We ran PBEsol on wurtzite gallium arsenide (remark: doubtful) and found that its ρ is 5.300 g/cm³. Experimentally, GaAs (zincblende, F-43m) has a density of 5.32 g/cm³ (300 K).

We ran PET-MAD-S 1.6 (machine-learned potential) on Pt4SiHf3 (Pm) and found that its bulk modulus B_0 is 164 GPa.

We ran WC+SOC on WTa2Ge6 (C222) and found that its theoretical bandgap is 0.00 eV.

We ran MACE-MPA-0 (machine-learned potential) on a sheet of MoO3 (+0.5% uniaxial strain in its plane, at right angles to a shortest lattice vector) and found that its strain energy per atom is 0.076 meV per atom and its 2D uniaxial stress σ (positive in tension) is 0.259 N/m.

When PZT 50/50 (Amm2) is calculated with SevenNet-l3i5+D3(BJ) (machine-learned potential), the volume is 14.0 Å3/atom.

When Ti3Al (P63/mmc) is calculated with LDA, the softest optical mode frequency at q = 0 (negative if unstable) is 135.1 cm-1.

When α-cristobalite-like CO2 (P41212) is calculated with PBEsol, the ρ is 3.219 g/cm³, the mean NN distance is 1.374 Å, the unit-cell parameter a is 4.029 Å, the lattice constant c is 5.596 Å and the mean distance between the carbon site and the 4 closest atoms is 1.396 Å. In the lab, CO2 (cubic, Pa-3) shows a density of 1.56 g/cm³ (194 K).

We ran r2SCAN on CdB4Sn (Pmmm) and found that its ρ is 6.477 g/cm³, its mean NN distance is 2.115 Å, its unit-cell parameter a is 3.136 Å, its lattice constant c is 5.469 Å and its mean distance between the tin site and the 12 closest atoms is 2.744 Å.